Simulation summary

CuBC₄N₄ (space group P4̄3m, No. 215)
functional: DFT (r2SCAN)
distance to the next valence band: 0.00 eV

RbK2BiCl6 (space group R3)
functional: r2SCAN+rVV10
distance to the next valence band: 0.60 eV